{"formula": "MnFe3Ge2", "sg": "P21/m, No. 11", "xc": "r2SCAN", "remark": "the magnetic order is undecided", "largest atomic moment [μB]": 3.31, "magnetisation [T]": 1.57, "size of the spin polarisation at Fermi level [%]": 31, "lead of parallel spins over the best other order [meV per magnetic atom]": 1.5}
{"formula": "MnFe2TiO6", "sg": "R3, No. 146", "xc": "r2SCAN+U", "calculated height of the onset of absorption above the band gap [eV]": 0.05, "birefringence at 589 nm": 0.079, "refractive index at 589 nm": 2.36}